r²SCAN ΔSCF on HSE06 geometries gives the mean line of the regular Si atoms inside the amorphous SiO2 in a stack of structural model 2 of SiO2 on (001)-oriented Si (remark: one small model of the interface; the frozen core made Si's shifts 12% too large in test molecules; includes this model's interface dipole) a Si 2p BE shift (reference: mean Si⁰ peak position inside the Si layer) of 4.19 eV.